First-principles data

Crystal; Symmetry; Theory; Shear modulus μ [GPa]; Young's modulus [GPa]
Ni2PtTe2; P21/m; r²SCAN; 32; 83